Within transition-state theory on optB88-vdW//r2SCAN+rVV10, the reaction O-[C3H9Si]* + ZnEt2 → O-ZnEt* + [C3H9Si]Et (ZnEt2 = diethylzinc) at a full inhibitor layer of (dimethylamino)trimethylsilane (bound by SiMe3(NMe2) + H* → SiC3H9* + C2H7N; 2.8 per nm²) on amorphous SiO2 with 4.1 OH per nm² (1.45 nm² cell, gas at 10 Pa) (remark: not checked against measurements; one patch of a glass that a learned potential made; the slab has a lower form; with estimated vibrations) is found to have a lg(k/s⁻¹) for the reaction starting from the adsorbed state, 250 °C of -9.5.

Within transition-state theory on optB88-vdW//r2SCAN+rVV10, the reaction [C5HF6O2]* + HfCl4 → Cl* + [C5HF6O2]HfCl3 at a full inhibitor layer of hexafluoroacetylacetone (enol) (bound by Hhfac + NH2* → C5HO2F6* + NH3; 1.7 per nm²) on NH2/NH-terminated amorphous Si3N4 (4.3 NH2/nm², 4.3 NH/nm²) (1.16 nm² periodic slab, gas held at 10 Pa) (remark: not checked against measurements; its edge-sharing tetrahedra may be unusually reactive; one patch of a glass that a learned potential made; the slab has a lower form; with estimated vibrations) is found to have a lg(k/s⁻¹) for the reaction starting from the adsorbed state, 250 °C of -2.0.